Simulation summary

Crystal & Space group & System & Method & Remark & Solute-vacancy binding energy (positive if they attract) [eV] \\
\hline
Nb$_{4}$N$_{3}$ & I4/mmm, #139 & vacancy-assisted Mg migration, on Nb's site, paired with a vacancy of Nb & RPBE on r2SCAN geometries & not checked against measurements & 0.09 \\
ZrB2 & P6/mmm & Ge migration by the vacancy mechanism, on Zr's site, paired with a vacancy of Zr & r2SCAN & not checked against measurements; may not be converged with the cell's size & 0.90 \\
MoN (molybdenum mononitride) & Pnma, #62 & vacancy-assisted Mg migration, on Mo's site, paired with a vacancy of Mo, axes b < c < a & PBEsol on r2SCAN geometries & not checked against measurements; the perfect host can distort, which makes this less sure; a structure wasn't relaxed in its final electronic state & 0.29 \\
NiAl & Pm-3m & La migration by the vacancy mechanism, on Ni's site, paired with a vacancy of Ni & optB86b-vdW on r2SCAN geometries & not checked against measurements; may not be converged with the cell's size; the host rearranges differently round the pair and the lone vacancy; in the lowest pair an atom of Al has filled the Ni vacancy and left its own site empty & 1.11 \\
RhSi & Pnma & Ru migration by the vacancy mechanism, on Rh's site, paired with a vacancy of Rh, axes b < a < c & r2SCAN & not checked against measurements & 0.11 \\
NbB$_{2}$ (niobium diboride) & P6/mmm, #191 & vacancy-assisted Na migration, on Nb's site, paired with a vacancy of Nb & optB86b-vdW on r2SCAN geometries & not checked against measurements & 0.01 \\
NiSi$_{2}$ (nickel disilicide) & Fm-3m, #225 & vacancy-assisted Y migration, on Ni's site, paired with a vacancy of Ni & PBEsol on r2SCAN geometries & not checked against measurements; the host rearranges differently round the pair and the lone vacancy; in the lowest pair an atom of Si has filled the Ni vacancy and left its own site empty & 2.53 \\
ScAl & Pm-3m, #221 & vacancy-assisted Sb migration, on Sc's site, paired with a vacancy of Sc & optB86b-vdW on r2SCAN geometries & not checked against measurements; may not be converged with the cell's size; the host rearranges differently round the pair and the lone vacancy; in the lowest pair an atom of Al has filled the Sc vacancy and left its own site empty & 0.85 \\
V$_{2}$N (divanadium nitride) & P-31m, #162 & vacancy-assisted Bi migration, on V's site, paired with a vacancy of V & r2SCAN & not checked against measurements; the host rearranges differently round the pair and the lone vacancy & 3.11 \\
Ti2AlN & P63/mmc & Pd migration by the vacancy mechanism, on Al's site, paired with a vacancy of Al & RPBE on r2SCAN geometries & not checked against measurements & -0.04 \\
Ti2N & P42/mnm & Nb migration by the vacancy mechanism, on Ti's site, paired with a vacancy of Ti & r2SCAN & not checked against measurements & 0.18 \\
TaB$_{2}$ (tantalum diboride) & P6/mmm, #191 & vacancy-assisted Mg migration, on Ta's site, paired with a vacancy of Ta & RPBE on r2SCAN geometries & not checked against measurements; a structure wasn't relaxed in its final electronic state & 0.01 \\
TiC (titanium carbide) & Fm-3m, #225 & vacancy-assisted Cd migration, on C's site, paired with a vacancy of C & optB86b-vdW on r2SCAN geometries & not checked against measurements & 0.13 \\
ZrC & Fm-3m & Si migration by the vacancy mechanism, on Zr's site, paired with a vacancy of Zr & RPBE on r2SCAN geometries & not checked against measurements & 2.71 \\
V2AlC & P63/mmc & Ag migration by the vacancy mechanism, on Al's site, paired with a vacancy of Al & r2SCAN & not checked against measurements & -0.09 \\
Ni$_{2}$Si (dinickel silicide) & Pnma, #62 & vacancy-assisted Cr migration, on Ni's site, paired with a vacancy of Ni, axes b < a < c & RPBE on r2SCAN geometries & not checked against measurements & 0.11 \\
RuTi & Pm-3m & Fe migration by the vacancy mechanism, on Ru's site, paired with a vacancy of Ru & r2SCAN & not checked against measurements & 0.04 \\
RhAl (rhodium aluminide) & Pm-3m, #221 & vacancy-assisted Nb migration, on Al's site, paired with a vacancy of Al & RPBE on r2SCAN geometries & not checked against measurements & 0.13 \\
PtAl$_{2}$ (platinum dialuminide) & Fm-3m, #225 & vacancy-assisted Zn migration, on Al's site, paired with a vacancy of Al & optB86b-vdW on r2SCAN geometries & not checked against measurements & 0.00 \\
NbAl$_{3}$ (niobium trialuminide) & I4/mmm, #139 & vacancy-assisted Fe migration, on Al's site, paired with a vacancy of Al & PBEsol on r2SCAN geometries & not checked against measurements & 0.01 \\
ZrSi$_{2}$ (zirconium disilicide) & Cmcm, #63 & vacancy-assisted Re migration, on Zr's site, paired with a vacancy of Zr, axes c < a < b & optB86b-vdW on r2SCAN geometries & not checked against measurements & 0.38 \\
Mo$_{3}$Si (trimolybdenum silicide) & Pm-3n, #223 & vacancy-assisted Na migration, on Mo's site, paired with a vacancy of Mo & RPBE on r2SCAN geometries & not checked against measurements & 1.10 \\
IrSi (iridium monosilicide) & Pnma, #62 & vacancy-assisted Be migration, on Si's site, paired with a vacancy of Si, axes b < a < c & RPBE on r2SCAN geometries & not checked against measurements & 0.10 \\
RuAl & Pm-3m & Cd migration by the vacancy mechanism, on Ru's site, paired with a vacancy of Ru & PBEsol on r2SCAN geometries & not checked against measurements & 0.22 \\